Calculated properties

We ran rev-vdW-DF2 on AlH2(acac) adsorbed on Al/Cu-terminated η2-CuAl(001) (axes b < c < a) (acac: acetylacetonate) and found that its d_max(Al-O) within the adsorbate is 1.93 angstrom, its d_max(C-O) within the adsorbate is 1.48 angstrom and its d_max(Al-H) within the adsorbate is 1.96 angstrom.